Simulation summary

Calculations on Ag at the Σ3 (112)[1-10] symmetric tilt grain boundary (coherent twin) in bcc W (substituting for W, 1.36 solute atoms per nm²) with PBEsol + Landauer transport (remark: the same calculation in r2SCAN missed its lab check on pure metals' clean boundaries; the functionals differ widely on the added resistance; may not be converged) yield a specific resistance added to the clean boundary's of 0.117 fΩ m², a specific resistance of 1.08 fΩ m², a mean electron reflection probability of 49.9 % and a Landauer conductance per area of 0.4619 ×10¹⁵ S/m².